When CsAcF4 in P4/mmm, #123 is calculated with r2SCAN meta-GGA, the static k value is 7.3.
We ran r2SCAN meta-GGA on IrAsTe in P213, #198 and found that its static k value is 21.6.